First-principles data

a film of monoclinic Te2O5(001) on tetragonal MgF2(101) was studied in r²SCAN+rVV10 with HSE06 band edges, where its valence band step from MgF2 to Te2O5 equals 2.39 eV and its conduction band step from MgF2 to Te2O5 equals -3.91 eV. Within r²SCAN+rVV10 with HSE06 band edges, a film of cubic CaS(100) on rhombohedral RbLuO2(0001) is found to have a valence band step from RbLuO2 to CaS of -2.62 eV and a conduction band step from RbLuO2 to CaS of -4.40 eV. Pnma Sb2S3(100) on I-42d CuGaSe2(110) was studied in r²SCAN+rVV10 with HSE06 band edges, where its valence band step from CuGaSe2 to Sb2S3 equals -0.933 eV and its conduction band step from CuGaSe2 to Sb2S3 equals -0.512 eV. a film of tetragonal Cu2HgGeS4(001) on cubic GaP(110), lattice match 2 was studied in r²SCAN+rVV10 with HSE06 band edges, where its valence band step from GaP to Cu2HgGeS4 equals 0.851 eV and its conduction band step from GaP to Cu2HgGeS4 equals -0.279 eV. a Sn(100)/ZrO2(111) (baddeleyite structure) stack was studied in r²SCAN+rVV10, where its equilibrium interface separation deq equals 2.28 Å. Within r²SCAN+rVV10, Fm-3m NbN(100) on F-43m GaN(100) (remark: this method failed a lab check: work of separation) is found to have a work of separation per unit area of 4.13 J m-2. Within r²SCAN+rVV10, P-3m1 Ge2Sb2Te5(0001) on P21/m HfS3(001) is found to have a work of separation per unit area of 0.314 J m-2, a shortest nearest-neighbor distance across the interface of 3.73 Å and an interfacial dipole of -0.339 eV. Within r²SCAN+rVV10, C49 ZrSi2(001) grown on rhombohedral perovskite PrAlO3(10-14) is found to have a shortest nearest-neighbor distance across the interface of 1.78 Å and an interfacial dipole of 0.690 eV. Within r²SCAN+rVV10 with HSE06 band edges, face-centered cubic Au(111)/monoclinic TiS3(001), lattice match 2 (remark: this method failed a lab check: a barrier's change between two metals on one substrate) is found to have a barrier height ΦBn of 0.298 eV and a barrier height ΦBp of 0.789 eV. the junction between ZnTe and Mg0.25Zn0.75Te on ZnTe(001) was studied in HSE06 + SOC, where its conduction band step from ZnTe to Mg0.25Zn0.75Te equals -0.00566 eV, its valence band step from Mg0.25Zn0.75Te to ZnTe equals 0.162 eV, its calculated band gap Eg of ZnTe equals 1.99 eV and its calculated band gap Eg of Mg0.25Zn0.75Te equals 2.14 eV. Within r²SCAN+rVV10, full-Heusler Co2FeGa(110) grown on orthorhombic HfGeTe4(010) (remark: this method failed a lab check: work of separation) is found to have a work of separation per unit area of 0.954 J m-2. Within r²SCAN, FeB2 in Pnma, #62 is found to have a minimum coincidence cell area A_min on InP(001) for misfit up to 2% of 227 Å² and a lattice mismatch strain with the InP(001) substrate at the best simple match of 12.5 %.